Computed values

formula & space group & system & theory & remark & surface energy per unit area [J/m2] \\
\hline
orthorhombic Ga$_{2}$NiGd & Cmcm, orthorhombic & (021) slab & r2SCAN & - & 1.3 \\
hexagonal Ru$_{3}$Ni$_{3}$Ta$_{2}$ & P-6m2, hexagonal & (10-10) slab & r2SCAN & - & 2.5 \\
monoclinic ZrHfC & C2/m, monoclinic & (31-1) slab & r2SCAN & - & 1.9 \\
tetragonal CdLi$_{8}$ & I4/mmm, tetragonal & (301) slab & r2SCAN & - & 0.6 \\
orthorhombic Sc$_{4}$Sb$_{3}$Te & Cmmm, orthorhombic & (201) slab & r2SCAN & - & 0.5 \\
orthorhombic KSbTeO$_{6}$ & Imma, orthorhombic & (001) slab & r2SCAN & - & 1.2 \\
cubic Fe$_{13}$Ge$_{3}$ & Pm-3m, cubic & (221) slab & r2SCAN & - & 2.1 \\
cubic Ga$_{2}$HgO$_{4}$ & Fd-3m, cubic & (100) slab & r2SCAN & may be polar & 1.2 \\
tetragonal HfBaN$_{2}$ & P4/nmm, tetragonal & (001) slab & r2SCAN & - & 0.6 \\
hexagonal GaIrTh & P-62m, hexagonal & (21-30) slab & r2SCAN & - & 1.5 \\
orthorhombic NiLa$_{2}$Sb & Pnma, orthorhombic & (101) slab & r2SCAN+rVV10 & - & 1.0 \\
GaSi3C3N & Pm & (013) surface & r2SCAN & - & 2.6 \\
rhombohedral Ga$_{2}$Co$_{15}$Ce$_{2}$ & R-3m, rhombohedral & (10-11) slab & r2SCAN & - & 2.0 \\
tetragonal PdCaF$_{4}$ & I4/mcm, tetragonal & (100) slab & r2SCAN & - & 0.5 \\
orthorhombic Bi$_{3}$GeS$_{6}$ & Cmc2$_{1}$, orthorhombic & (201) slab & r2SCAN+rVV10 & - & 0.3 \\
triclinic OsZn$_{15}$O$_{16}$ & P1, triclinic & (-111) slab & r2SCAN & - & 1.0 \\
hexagonal In$_{3}$Rh$_{2}$Sc$_{3}$ & P-62m, hexagonal & (11-20) slab & r2SCAN & - & 1.4 \\
AlC4N2H4Br3 & C2/c & (20-1) surface & r2SCAN+D4 & - & 0.2 \\
ZrTi2S & Cmcm & (113) surface & r2SCAN & - & 2.0 \\
CeB2C & R-3m & (01-15) surface & r2SCAN & - & 1.8 \\
V12Ga3Ge & Pmmm & (013) surface & r2SCAN & - & 2.4 \\
trigonal GaGeS & P-3m1, trigonal & (0001) slab & r2SCAN+rVV10 & - & 0.1 \\
SiC6P2H18Cl4 & P21/c & (102) surface & r2SCAN+rVV10 & - & 0.1 \\
monoclinic Sb$_{4}$AsO$_{16}$P$_{3}$ & Cm, monoclinic & (111) slab & r2SCAN+rVV10 & - & 0.7 \\